Computed values

PET-OMat-S (machine-learned potential) gives ordered Al0.5Ga0.5Pd (Cmcm, #63) (remark: without LO-TO splitting) an ω_max(Γ) of 258 cm-1.

PET-OMat-S (machine-learned potential) gives AgSbSe3 (Cmcm, #63) (remark: without LO-TO splitting) an ω_max(Γ) of 225 cm-1.